| crystal | space group | system | method | remark | result |
|---|---|---|---|---|---|
| Fe2CoNi4 | I4/mmm | (110) surface, 8.7 Å film | DFT-PBEsol | - | magnetic moment per atom 1.4 μB/atom |
| rubidium sodium gold antimonide (Rb3Na2AuSb2) | R-3m | (10-10) face, 8.3 Å slab | DFT-PBEsol | - | γ_surf 0.5 J/m² |
| titanium gallium antimonide (Ti5GaSb2) | I4/mcm | (101) face, 6.9 Å slab | PET-OMat-S (machine-learned potential) | - | γ_surf 1.4 J/m² |
| francium rubidium lutetium fluoride (Fr2RbLuF6) | Fm-3m | (110) face, 10.2 Å slab | vdW-DF2 | - | valence band maximum below the vacuum level 6.8 eV |
| intermetallic Ba2Pd3AgIn4 | C222 | V_Ba^0 defect, supercell of 30 atoms | DFT-HSE06 | - | N(E) within ~0.4 eV of E_F 0.461 states/eV per atom |
| strontium platinum palladium oxide (SrPtPdO6) | P312 | (11-20) face, 5.2 Å slab | DFT-PBEsol | - | valence band maximum below the vacuum level 6.4 eV |
| Sn3S4Se2 | R3 | - | HISS | doubtful | hole effective mass (harmonic mean over directions) 0.658 m0 |
| molybdenum antimonide (Mo2Sb3) | C2/m | (100) face, 5.9 Å slab | DFT-HSE06 | - | theoretical E_g 0.0 eV |
| cesium calcium cadmium oxide (Cs2CaCd2O4) | C2/m | S_O defect (6-fold site), 1 out of 12 | DD-PBE0 | - | theoretical largest eigenvalue gap in the neighborhood of the Fermi level 3.445 eV; theoretical HOMO-LUMO energy gap ΔE_HL 3.445 eV |
| manganese bismuth sulfide (MnBi2S4) | I41/amd | Cr_Mn defect, 1 out of 4 | DFT-r2SCAN | - | M_tot per cell 1 μ_B; highest spin moment of any atom 4.341 μ_B |
| intermetallic Pt4AgCu5 | - | (101)-oriented film, thickness ≈ 8 Å, indexed as {501} in the underlying tetragonal cell, Co substituted for the outermost Cu | DFT-PBEsol | - | mean nearest-neighbour distance 2.521 Å; distance between the outermost atomic planes 7.616 Å; d_NN between a substituted site and the rest of the film 2.410 Å |
| zirconium manganese germanide (ZrMnGe2) | P4/nmm | - | DFT (LDA) | doubtful: the result may owe much to the strain of another method's geometry | highest spin moment of any atom 2.572 μ_B |